DFT results

Cd2HgS2Te in Imm2, +3% biaxial strain in the (010) plane, other dimensions held
functional: Stillinger-Weber (force field)
lowest Γ-point phonon frequency excluding acoustic modes (imaginary reported as negative): 67.35 1/cm

monoclinic BaHfAs2O8 in C2/m, monoclinic, using the BaTiAs2O8 cell parameters
functional: PBEsol
remark: without LO-TO splitting
highest optical phonon frequency at Γ: 942 1/cm

tetragonal BaLaAuO4 in I4mm, tetragonal, using the BaLaCuO4 cell parameters
functional: r²SCAN
density of states within about 0.2 eV of the Fermi energy: 0.296 states/eV per atom

Al5P2AsSb2 in R3m, -3% biaxial strain in the (0001) plane, other dimensions held
functional: r²SCAN
energy difference ΔE with respect to the unstrained lattice: 25.06 meV atom⁻¹
direction-averaged in-plane stress σip (positive for tension): -5.850 GPa

CsK2RbAu2P2 in Pm
functional: PBEsol
remark: doubtful
⟨ε∞⟩: 7.118
long-wavelength index of refraction (isotropic average): 2.668

orthorhombic La2ZnSn in Pmm2, orthorhombic
functional: SOGGA
remark: doubtful: it relaxed to a cell whose proportions differ from the given one's by over 8%
ΔEf: -0.55 eV per atom

tetragonal ordered Sc0.5In0.5N in P-4m2, tetragonal, +0.75% uniaxial deformation along [001]
functional: rSCAN
computed minimum direct band gap: 2.278 eV

MgZnS2 in Cm
functional: optB88-vdW
V/N: 21.5 Å³/atom

monoclinic Mn3CrAl2B4 in Cm, monoclinic
functional: PET-OMat-S (machine-learned potential)
V/N: 9.1 Å³/atom

tetragonal AgSc4AlSe8 in P-42m, tetragonal
functional: SevenNet-l3i5 (machine-learned potential)
remark: without LO-TO splitting
highest optical phonon frequency at Γ: 345 1/cm

hexagonal Ti4AsN2S in P-6m2, hexagonal
functional: HSE06
V/N: 12.2 Å³/atom

beta-molybdenum digermanide, +3% shear deformation between [001] and [100]
functional: HSE12
lowest Γ-point phonon frequency excluding acoustic modes (imaginary reported as negative): 183.9 1/cm